First-principles data

With SevenNet-0 (machine-learned potential), we obtain for a neutral Pd-on-vanadium antisite defect in orthorhombic VPd$_4$Cu$_3$ [No. 51] (vs. pure elements, 32 atoms/cell) a formation energy of 0.31 eV.
Calculations on neutral interstitial O in rhombohedral In$_2$Ga$_5$PAs$_6$ [No. 160] (vs. pure elements, 42 atoms/cell) with MS-PBEl (remark: doubtful: it includes the strain energy of another functional's geometry) yield a formation energy of -0.90 eV.
With rVV10, we obtain for a neutral Se-site vacancy (site 3 of 3) in triclinic WMo$_3$Se$_3$Te$_5$ [No. 1] (vs. pure elements, 24 atoms/cell) (remark: doubtful: it relaxed to a cell whose proportions differ from the given one's by over 8%) a formation energy of 3.08 eV.
Calculations on a neutral Nb self-interstitial in tetragonal NbAgIn$_2$ [No. 123] (vs. pure elements, 32 atoms/cell) with hybrid DFT (HSE06) (remark: doubtful: it includes the strain energy of another functional's geometry) yield a formation energy of 4.70 eV.
With DFT (PBEsol), we obtain for a neutral Ga-site vacancy in tetragonal Ti$_2$Mn$_2$Rh$_2$GaAl [No. 115] (vs. pure elements, 32 atoms/cell) a formation energy of 3.45 eV.
Calculations on a neutral Al-site vacancy (site 1 of 6) in trigonal NiCu$_3$Al$_6$ [No. 156] (vs. pure elements, 30 atoms/cell) with r2SCAN-L (remark: doubtful: it includes the strain energy of another functional's geometry) yield a formation energy of 1.15 eV.
Calculations on a neutral Hf vacancy in HfAuAg [P4/nmm] (24-atom cell, from the pure elements) with vdW-DF-cx (remark: doubtful: it includes the strain energy of another functional's geometry) yield a formation energy of 3.54 eV.
With PET-OMAD-S (machine-learned potential), we obtain for neutral interstitial B in tetragonal La$_2$Ir$_3$CuP$_4$ [No. 115] (vs. pure elements, 30 atoms/cell) a formation energy of 1.30 eV.